Computed values

With HSEsol, we obtain for TlAlSe3 [Cc, monoclinic] a calculated minimum direct band gap of 2.45 eV, a mass per unit volume of 5.62 g/cm³ and a signed distance to the hull of all other phases (positive above) of 36 meV per atom.
With HSE06, we obtain for KY(SO4)2 [P-3m1, trigonal] a calculated minimum direct band gap of 7.15 eV and a mass per unit volume of 2.63 g/cm³.
With HSE06, we obtain for Li2ZnO2 [Cm, monoclinic] a calculated minimum direct band gap of 3.81 eV and a mass per unit volume of 3.73 g/cm³.
With PBE, we obtain for beta-MnS a calculated minimum direct band gap of 1.30 eV.
With HSE06, we obtain for AgSiAsS4 [P21] a calculated minimum direct band gap of 2.88 eV.
Calculations on CaGaSiN3 [Cc, monoclinic] with HSE06 yield a calculated minimum direct band gap of 4.93 eV, a mass per unit volume of 4.14 g/cm³ and a signed distance to the hull of all other phases (positive above) of -11 meV per atom.
With HSE06, we obtain for CsRb2Au3Bi2 [P63/mmc] a calculated minimum direct band gap of 1.18 eV.
With r²SCAN+D4, we obtain for GeH4 [P21/c] a calculated minimum direct band gap of 6.46 eV.